First-principles data

According to DFT (PBEsol), a 2D form of TaReS4 has an average distance from each atom to its closest neighbor of 2.393 Å, a distance between the outermost atomic planes of 3.183 Å, a unit-cell edge length a of 3.171 Å, a lattice constant b of 5.489 Å and an avg. NN distance at the Re site (6 neighbors) of 2.388 Å. At the DFT (PBE) level, L1₁-ordered CuPt (+2% uniaxial strain along [0001], other dimensions held) shows an average distance from each atom to its closest neighbor of 2.712 Å, a d$_{min}$(Cu–first shell) of 2.712 Å and a first-shell Cu bond distance (max.) of 2.741 Å.